Computed values

When a Ga atom (bonded to 4 O at 1.83 to 1.91 Å) in non-crystalline In–Ga–Zn oxide with [In]:[Ga]:[Zn] = 1:4:1 (defect-free, quenched sample 5) is calculated with HSE06 on r2SCAN geometries (remark: such values missed their lab check; a learned potential made the glass; the sign means little, as η is near 1), the ⁷¹Ga C_Q is -16.1 MHz.

We ran rev-vdW-DF2 on an ordered monolayer of the alcohol C10H5F17O (R-OH → RO* + ½ H2, R = 1H,1H,2H,2H-perfluorodecyl) on pristine (100) face of TiN (3.74 molecules per nm², 2 per cell) and found that its total number of gauche linkages in the tails is 0 per cell, its average number of bonds to the surface is 1 per molecule and its average O–Ti bond length (molecule–surface) is 1.84 Å.

When Rh(CH₂CHCH₂)(CO)₂* ⟶ Rh(CH₂CHCH)(CO)₂* + H* on a 7.6 nm⁻² I-precovered, Si-terminated RhSi(011) surface (MnP type, b < a < c) (1.58 nm² cell) is calculated with harmonic transition-state theory on optB88-vdW//rev-vdW-DF2 (remark: the same calculation in rev-vdW-DF2 missed its lab check on clean surfaces' barriers; an adsorbed state may be short-lived; the layer rearranges into a higher form than its reference, and a lower one may exist; only an estimate, as no saddle converged; may be too fast, as any rise to the separated fragments isn't counted), the log10 k_fwd (s⁻¹) at 200 °C is -22.2, the log10 k_fwd (s⁻¹) at 300 °C is -16.7 and the log10 k_fwd (s⁻¹) at 400 °C is -12.8.

We ran DD-PBE0 on HSE06 geometries on the C_O–Lu_Hf complex in monoclinic HfO₂ (charge +2, spin 1/2, on the O site with 3 Hf at a mean 2.08 Å, about C1 symmetry, nucleus: Lu with 6 O at 2.13 to 2.28 Å and 1 C at 2.65 Å, part of the defect, 2.65 Å from the atom with the most spin) and found that its Voronoi spin population of the atom is 0.000 electrons.

When an O atom (bonded to 4 In; 2.76 Å from the defect) (the lower in coupling of 2 such) at an O vacancy (charge +2; the missing O was bonded to 4 In; nearest metals In at 2.3 Å, In at 2.4 Å, In at 2.5 Å, In at 2.8 Å and Zn at 3.4 Å) in amorphous In-Zn oxide (In:Zn = 2:1) is calculated with LAK on r2SCAN geometries (remark: such values missed their lab check; a learned potential made the glass), the ¹⁷O QCC (C_Q) is -2.09 MHz.

We ran r2SCAN on an O atom (bonded to 1 In and 2 Ga; 2.61 Å from the defect) at an O vacancy holding one H (charge +1; as H on metal; the missing O was bonded to 1 In and 3 Ga; nearest metals Ga at 1.9 Å, Ga at 1.9 Å, Ga at 2.4 Å, In at 2.7 Å and Ga at 3.2 Å) in amorphous indium gallium oxide with an atomic In:Ga ratio of 1:2 (remark: not checked against measurements; a learned potential made the glass; without the cell's charged background, about 0.2 eV higher per unit of positive charge; with the core hole its sign may differ) and found that its O 1s XPS binding energy shift (initial-state approximation) referenced to the mean of all O sites in the defect-free film is 0.58 eV and its initial-state O 1s core-level shift (CLS) from the same atom's binding energy in the pristine structure is 0.42 eV.

We ran HSE06 ΔSCF on r2SCAN+rVV10 geometries on a C atom (in C10H10O3Sc; bonded to H and 2 C; C-C 1.35 to 1.49 Å) of the adsorbed product of the step O-Sc(C5H5)2* + O3 → O-Sc(C5H5)(C5H5O3)* (earlier: ScCp3 binds at O-H and loses Cp as CpH) on hydroxylated α-cristobalite SiO₂(101) (single silanols, 4.9 OH/nm²) (coverage 0.61 per nm²) (remark: not checked against measurements; the product may have lower forms) and found that its core-level C 1s binding-energy shift (relative to C bonded to H, 2 C and Sc in gaseous ScCp3) is -0.52 eV.

When the gas-phase protolysis SnCl2 + (CH3)3CNH2 → Sn((CH3)3CNH)Cl + HCl is calculated with collision-limit rate theory on CCSD(T)//ωB97X-D3(BJ) (remark: the same calculation in ωB97M-V missed its lab check on rates; no saddle was found, and the real rate may be far lower), the log10 of an upper limit on the rate constant (cm³ molecule⁻¹ s⁻¹) at 100 °C in the high-pressure limit is -19.7, the log10 of an upper limit on the rate constant (cm³ molecule⁻¹ s⁻¹) at 200 °C in the high-pressure limit is -17.9, the log10 of an upper limit on the rate constant (cm³ molecule⁻¹ s⁻¹) at 300 °C in the high-pressure limit is -16.7 and the log10 of an upper limit on the rate constant (cm³ molecule⁻¹ s⁻¹) at 400 °C in the high-pressure limit is -15.8.

We ran HSE06 on Be on Al's site in YAG (Y3Al5O12) (space group Ia-3d) (on the 24d site with 4 O neighbours at a mean 1.77 Å) (remark: a further charge may be stable; not checked against measurements) and found that its maximum stable charge state is 3 e and its lowest value of q among the stable charge states is -1 e.

When the band of the O-H stretch of weakly hydrogen-bonded OH bonded to Si (mixed with the O-H stretch of OH bonded to Si; one mode per cell) at the reacting site after the step O-H* + SiMe3(NMe2) → O-SiMe3* + HNMe2 on fully OH-passivated Si(111) (one group on each first-layer atom) (1.2 nm² cell) is calculated with r2SCAN+rVV10 (remark: an idealized termination; the product may have lower forms), the harmonic frequency is 3762 cm-1 and the harmonic frequency with H replaced by D is 2739 cm-1.

When a C atom (bonded to 2 C and N) of intact adsorbed aniline on bare, unpassivated (111) Cu₂O (coverage 0.81 per nm²) is calculated with HSE06 ΔSCF on r2SCAN+rVV10 geometries (remark: its lab check passed, but had no case like this; another termination may be more stable; the surface is metastable, as it has a lower form; includes a rearrangement of the slab; less sure, as electrons probably drifted into a level that the hole pulls down), the C 1s binding energy (referenced to the vacuum level of the adsorbate-free surface, calibrated to one measured line) is 291.28 eV.

When a Cl atom (bonded to Ta; one of 5 alike) of intact adsorbed TaCl5 on bare GaAs(110) (coverage 0.74 per nm²) is calculated with r2SCAN on r2SCAN+rVV10 geometries, the Q_Bader of Cl (ground state) is -0.51 e.

When the reaction Co(acac)3* → Co(acac)2* + acac* on Co/Si-terminated CoSi2(110) (acac: acetylacetonate) is calculated with harmonic transition-state theory on rev-vdW-DF2 (remark: this method missed its lab check on barriers; DFT didn't follow the whole path), the log10 k_fwd (s⁻¹) at 200 °C is 6.7, the log10 k_fwd (s⁻¹) at 300 °C is 8.0, the log10 k_fwd (s⁻¹) at 400 °C is 9.0, the log10 of the reverse rate coefficient in s⁻¹ per surface site at 300 °C, for unit coverages of the reacting species is -10.8 and the log10 γ at 300 °C, γ = reaction probability per gas-surface collision is 0.0.

We ran HSE06 on r2SCAN geometries on an O atom (bonded to 1 In and 3 Zn; 3.06 Å from the defect) at interstitial H (charge -1; as H on metal; nearest metals Zn at 1.7 Å, Zn at 1.8 Å, Zn at 2.8 Å, Zn at 3.0 Å and In at 3.0 Å) in non-crystalline In–Ga–Zn oxide with [In]:[Ga]:[Zn] = 1:1:2 (remark: such values missed their lab check; a learned potential made the glass; usually not the lowest form at this charge) and found that its ¹⁷O QCC (C_Q) is 2.31 MHz.

We ran binary-encounter-Bethe (BEB) theory on G0W0 levels//ωB97X-D3(BJ) on gaseous Cu(NH3) (name: amminecopper) (remark: not checked against measurements) and found that its σ_max (total electron-impact ionization) is 8.78 Å² and its electron energy at the peak of the ionisation cross section is 80 eV.

We ran optB88-vdW//rev-vdW-DF2 on the reaction SiH2I2* → SiH2I* + I* on Si-terminated NiSi2(111) precovered with 8.7 Cl per nm² (1.15 nm² cell) (remark: the same calculation in rev-vdW-DF2 missed its lab check on clean surfaces' barriers; the barrier may be too high, as the path starts above the reactants' lowest state; the surface itself rearranges; the layer rearranges into a higher form than its reference, and a lower one may exist) and found that its transition-state energy referenced to the vapor-phase reactant is 2.01 eV.